Computed values

| crystal | symmetry | case | functional | remark | (-/0) charge transition level above the VBM [eV] | (-/0) charge transition level below the CBM [eV] |
|---|---|---|---|---|---|---|
| SrAgAsO₄ | Cmcm, No. 63 | Li at the Sr position | r²SCAN with HSE06 band edges | further charges may be stable | 1.31 | 1.81 |